Computed values

C–O bond scission in cyclo[CH(O)CHCHCHCH]* to give C5H5* and O* on Co(0001) by r2SCAN+rVV10//rev-vdW-DF2 (remark: not checked against measurements) -> reaction energy (each species adsorbed separately) -0.75 eV
wurtzite BeO (P63mc), C on Be's site, charge -4, C relaxed off the site, like an interstitial beside a vacancy, no free-carrier scattering, 1e20 defects/cm³ by PBEsol (partly with r2SCAN force constants) + T-matrix and Boltzmann transport (remark: the same calculation in r2SCAN missed its lab check on dopants that give free carriers; the defect's scattering is probably a little low) -> mean phonon-defect scattering rate from the force-constant change alone (3 THz) 14 ns⁻¹, mean phonon-defect scattering rate from the force-constant change alone (4 THz) 68 ns⁻¹, mean phonon-defect scattering rate from the force-constant change alone (6 THz) 280 ns⁻¹, mean phonon-defect scattering rate from the force-constant change alone (8 THz) 310 ns⁻¹, mean phonon-defect scattering rate from the force-constant change alone (12 THz) 280 ns⁻¹, mean phonon-defect scattering rate from the force-constant change alone (16 THz) 340 ns⁻¹
alpha-aluminium oxide, substitutional Sc on the Al site, neutral, averaged over directions by PBEsol (partly with r2SCAN force constants) + T-matrix and Boltzmann transport (remark: the same calculation in r2SCAN missed its lab check) -> lattice thermal conductivity at 300 K (1e17 defects/cm³) 36.5 W/(m K), lattice thermal conductivity at 300 K (1e18 defects/cm³) 36.4 W/(m K), lattice thermal conductivity at 300 K (1e19 defects/cm³) 35.9 W/(m K), lattice thermal conductivity at 300 K (1e20 defects/cm³) 32.1 W/(m K), lattice thermal conductivity at 300 K (1e21 defects/cm³) 21.3 W/(m K)
Al,Ti-codoped m-ZrO₂ (P21/c), 12.5% Al and 6.25% Ti per cation site, compensating V_O on 3.12% of O sites, stress-free, one quasi-random Zr26Al4Ti2O62 cell by HSE06 (remark: not checked against measurements) -> mean optical permittivity 4.33
β-Si₃N₄(0001) with 6.0 OH/nm² and 6.0 NH/nm², bis(ethylcyclopentadienyl)ruthenium adsorbed on a full inhibitor layer of (dimethylamino)trimethylsilane (bound by SiMe3(NMe2) + H* → SiC3H9* + C2H7N; 2.0 per nm²), less one molecule per cell,, 1.50 nm² cell by transition-state theory on optB88-vdW//r2SCAN+rVV10 (remark: not checked against measurements; the slab has a lower form; with estimated vibrations) -> Arrhenius activation energy of molecular desorption (250 °C) 1.28 eV, log10 of the rate constant of molecular desorption in s⁻¹ (150 °C) 3.0, log10 of the rate constant of molecular desorption in s⁻¹ (250 °C) 5.9, log10 of the rate constant of molecular desorption in s⁻¹ (350 °C) 7.9
cubic elemental tantalum (Im3̄m, no. 229), C at an interstitial site, in the lowest form on its migration path by r2SCAN (remark: the same calculation in PBEsol missed its lab check) -> lowest principal value of the elastic dipole (positive if it expands the crystal) 7.2 eV, middle principal value of the elastic dipole (positive if it expands the crystal) 7.2 eV, highest principal value of the elastic dipole (positive if it expands the crystal) 15.9 eV
CH on the γ-TiAl(110) surface terminated by Al by rev-vdW-DF2 (remark: this method missed its lab check) -> formation energy (against CH4(g) and H2(g)) 0.69 eV
CH₃CH₂OH on Rh(111) by RPBE//rev-vdW-DF2 (remark: the same calculation in rev-vdW-DF2 missed its lab check) -> adsorption energy (negative if bound) 0.05 eV, formation energy (against CH4(g), H2O(g) and H2(g)) 1.98 eV
pair of neutral Ge and Kr atoms in vacuum, lowest electronic state found, relative to the separate atoms by scalar-relativistic MP2 (remark: not checked against measurements) -> interaction energy (0.35 Å apart) 5024.0 eV, interaction energy (0.4 Å apart) 3518.1 eV, interaction energy (0.45 Å apart) 2514.5 eV, interaction energy (0.5 Å apart) 1838.5 eV, interaction energy (0.6 Å apart) 1057.0 eV, interaction energy (0.7 Å apart) 586.1 eV
C (Fd-3m), Cl on C's site by DD-RSH-CAM (remark: a charge may not be stable) -> highest stable charge 3 e, lowest stable charge -2 e
Al(CH₃CH(CH₂)CH₃)Br fragment adsorbed on the aluminum-terminated (110) surface of Al₃Ta by rev-vdW-DF2 -> shortest bond from adsorbate Al to surface Ta 2.69 Å, shortest bond from adsorbate Al to surface Al 2.84 Å, shortest bond from adsorbate Br to surface Al 2.60 Å, Al-Br bond length within the adsorbate 2.52 Å, Al-C bond length within the adsorbate 1.99 Å, longest C-C bond length within the adsorbate 1.54 Å
pair of neutral Fe and Lu atoms in vacuum, lowest electronic state found, head-on collision, by centre-of-mass energy by scalar-relativistic r2SCAN (remark: not checked against measurements) -> distance of closest approach (at 1000 eV) 0.629 Å, distance of closest approach (at 3000 eV) 0.4562 Å
polar orthorhombic (Pca21) Hf0.5Zr0.5O2 with Ga on 6.25% of the cation sites and compensating vacancies on 1.56% of the O sites, clamped to the polar phase's (111) plane at -1% biaxial strain, in its own lowest orientation, one quasi-random Hf15Zr15Ga2O63 cell by r2SCAN+rVV10 -> effective coordination number of Ga 4.9, mean bond length of Ga 1.953 Å, effective coordination number of Hf 6.7, mean bond length of Hf 2.122 Å, effective coordination number of Zr 6.5, mean bond length of Zr 2.130 Å
gaseous CrO2I2, name: diiododioxochromium by r2SCAN-D4//ωB97X-D3(BJ) (remark: not checked against measurements; the double hybrid and the other functionals disagree) -> vertical ionization energy 9.57 eV, adiabatic ionization energy (the cation is rearranged) 10.10 eV, adiabatic electron affinity 3.58 eV
V_O near the a-HfO₂/a-In₃GaZn₂O₈ interface, 5.1 Å into the amorphous HfO2 from interface 1, total charge +2, reaction: H in the O vacancy + H on a nearby anion → the vacancy + H2 by HISS + transition-state theory with a kT/h prefactor (remark: one path at one site in one model; not checked against measurements) -> log10 of the zero-point-corrected reverse rate per second (at 125 °C) 6.1, log10 of the zero-point-corrected reverse rate per second (at 400 °C) 9.1
tricarbonyl(1,3-cyclohexadiene)ruthenium adsorbed on amorphous Si2N2O with 1.7 NH2, 3.4 OH and 3.4 NH per nm², coverage 0.85 per nm², intact by r2SCAN+rVV10 (remark: one small patch, and a learned potential made the glass; the surface is metastable, as it has a lower form) -> deformation energy of the surface 0.04 eV, deformation energy of the adsorbate 0.01 eV, interaction energy of the deformed adsorbate and surface -0.85 eV, nonlocal dispersion term of the adsorption energy -0.49 eV
gas-phase formation of Co(SiH₃)(CO)₃ and CH₃CHCH₂ from Co(CH₂CHCH₂)(CO)₃ and SiH₄ by silylation by CCSD(T)//ωB97X-D3(BJ) (remark: not checked against measurements; a large T1 diagnostic) -> reaction enthalpy at 298 K 66.9 kJ/mol
adsorbed Si(CH₃)₃(OC(CF₃)(CHC(CF₃)(O))) on ruthenium (0001) by rev-vdW-DF2 -> zero-point energy change on adsorption -0.07 eV, net Bader charge on the adsorbate -1.04 e, work function change on adsorption (one adsorbate per 1.59 nm²) -0.59 eV, highest harmonic wavenumber of the adsorbate 3063 cm-1
orthorhombic SrPb (Cmcm, no. 63), r2SCAN structure, axes c < a < b by r2SCAN -> product ρλ of resistivity and mean free path (constant mean free path, along a) 34.6 ×10⁻¹⁶ Ω m², product ρλ of resistivity and mean free path (constant mean free path, along b) 62.5 ×10⁻¹⁶ Ω m², product ρλ of resistivity and mean free path (constant mean free path, along c) 27.3 ×10⁻¹⁶ Ω m², product ρλ of resistivity and mean free path (constant mean free path, from the conductivity's mean over directions) 36.8 ×10⁻¹⁶ Ω m²
hexagonal GaN (P63mc) in which Se substitutes for 2.08% of the N (dopant concentration 9.2×10²⁰ cm⁻³), periodic array of neutral dopants, at the undoped r2SCAN lattice, site symmetry 3m by r2SCAN (remark: not checked against measurements) -> mean nearest-neighbor distance of Se 2.322 Å, shortest nearest-neighbor distance of Se 2.318 Å, longest nearest-neighbor distance of Se 2.335 Å, displacement of Se from the lattice site 0.03 Å, mean nearest-neighbor distance of the replaced atom in the undoped host 1.948 Å
a-In–Ga–Zn–O with cation ratio In:Ga:Zn = 2:1:1, Ga atom (bonded to 4 O; 3.46 Å from the defect) at an O vacancy (charge +2; the missing O was bonded to 2 In and 1 Ga; nearest metals In at 2.3 Å, Ga at 2.4 Å, In at 2.4 Å, In at 2.7 Å and Ga at 3.5 Å) by LAK on r2SCAN geometries (remark: such values missed their lab check; a learned potential made the glass; includes a lasting rearrangement of the glass) -> quadrupole coupling C_Q of ⁷¹Ga 17.9 MHz
gaseous RhS, name: rhodium monosulfide by B2GP-PLYP-D3(BJ)//ωB97X-D3(BJ) (remark: not checked against measurements) -> vertical ionization energy 8.54 eV, adiabatic ionization energy 8.55 eV, vertical electron affinity 1.43 eV, adiabatic electron affinity 1.42 eV, anion vertical detachment energy 1.45 eV
a-In–Ga–Zn–O with cation ratio In:Ga:Zn = 1:1:2, O atom (bonded to 2 In and 1 Zn; to 2 In and 2 Zn without the defect; 1.78 Å from the defect) at interstitial H (charge +1; as a hydroxyl; nearest metals Zn at 2.3 Å, In at 2.5 Å, Zn at 2.6 Å, In at 2.7 Å and Zn at 3.2 Å) by r2SCAN (remark: not checked against measurements; a learned potential made the glass; without the cell's charged background, about 0.2 eV higher per unit of positive charge; with the core hole its sign may differ) -> initial-state O 1s binding-energy shift (relative to its element's mean in the defect-free film) 0.21 eV, initial-state O 1s binding-energy shift (relative to the same atom without the defect) 0.21 eV
indium monophosphide, indium–phosphorus divacancy (V_In–V_P), charge -2 by r2SCAN (remark: such values missed their lab check, which had only other elements; one k-point can split like atoms by about 0.3 eV) -> initial-state In 3d binding-energy shift from the perfect crystal (mean over 2 atoms 2.8 Å from the defect's centre) 0.06 eV, initial-state P 2p binding-energy shift from the perfect crystal (mean over 3 atoms 2.9 Å from the defect's centre) -1.03 eV, initial-state In 3d binding-energy shift from the perfect crystal (one atom 3.4 Å from the defect's centre) 0.33 eV, initial-state P 2p binding-energy shift from the perfect crystal (mean over 2 atoms 4.1 Å from the defect's centre) -0.34 eV, initial-state In 3d binding-energy shift from the perfect crystal (mean over 3 atoms 4.2 Å from the defect's centre) -0.66 eV, initial-state In 3d binding-energy shift from the perfect crystal (one atom 4.3 Å from the defect's centre, the lower in value of 2 sorts there) -0.69 eV
amorphous GaZnO_x (Ga/Zn = 1/5), O atom (bonded to 4 Zn; to 5 Zn without the defect; 3.42 Å from the defect) at an O vacancy (charge 0; the missing O was bonded to 1 Ga and 2 Zn; nearest metals Ga at 1.6 Å, Zn at 1.6 Å, Zn at 1.7 Å, Zn at 3.2 Å and Ga at 3.3 Å) by r2SCAN (remark: not checked against measurements; a learned potential made the glass; with the core hole its sign may differ) -> initial-state O 1s binding-energy shift (relative to its element's mean in the defect-free film) -0.44 eV, initial-state O 1s binding-energy shift (relative to the same atom without the defect) -0.08 eV
polar orthorhombic (Pca21) Hf0.5Zr0.5O2 with Ti on 18.8% of the cation sites, stress-free, one quasi-random Hf13Zr13Ti6O64 cell, single domain, axis 1 the long one and 3 along the polarization as counted from fluorite by r2SCAN+rVV10 (remark: not checked against measurements) -> piezoelectric constant d33,f of a clamped film (along c) -8.08 pm/V
amorphous Ga₂O₃, O atom (bonded to 3 Ga; 3.69 Å from the defect) (the higher in coupling of 2 such) at interstitial H (charge -1; as H on metal; nearest metals Ga at 1.5 Å, Ga at 2.9 Å, Ga at 2.9 Å, Ga at 3.0 Å and Ga at 3.3 Å) by LAK on r2SCAN geometries (remark: such values missed their lab check; a learned potential made the glass; usually not the lowest form at this charge) -> quadrupole coupling C_Q of ¹⁷O 5.66 MHz
antipolar ZrO₂, orthorhombic, SG 61 (Pbca), clamped to the polar phase's (001) plane at -3% biaxial strain, in its own lowest orientation by HSE06 on r2SCAN+rVV10 geometries (remark: not checked against measurements) -> energy relative to the polar Pca21 film -77.5 meV per formula unit
Al(CH3)Cl2 adsorbed on Al/Sc-terminated Al3Sc(111) by optB88-vdW//rev-vdW-DF2 (remark: the same calculation in rev-vdW-DF2 missed its lab check) -> adsorption energy (negative if bound) -1.73 eV, formation energy (against Al(s), CH4(g), HCl(g) and H2(g)) -3.51 eV
gas-phase dissociation PH2(OMe) → PH(OMe) + H by CCSD(T)//ωB97X-D3(BJ) (remark: not checked against measurements) -> bond dissociation energy at 0 K 3.30 eV
hexagonal moly disilicide, substitutional Ge on the Si site by r2SCAN with HSE06 band edges (remark: this method missed its lab check) -> only stable charge 0.00 e
clean C54-TiSi₂(001), butanal adsorbed, 1.57 nm² cell by transition-state theory on r2SCAN+rVV10 (remark: not checked against measurements; the adsorbed molecule has a nearly broken bond; the slab has a lower form) -> Arrhenius activation energy of molecular desorption (250 °C) 2.37 eV, log10 of the prefactor of molecular desorption in s⁻¹ (250 °C) 18.8, log10 of the rate constant of molecular desorption in s⁻¹ (150 °C) -9.5, log10 of the rate constant of molecular desorption in s⁻¹ (250 °C) -4.0, log10 of the rate constant of molecular desorption in s⁻¹ (350 °C) -0.4, log10 of the rate constant of molecular desorption in s⁻¹ (450 °C) 2.2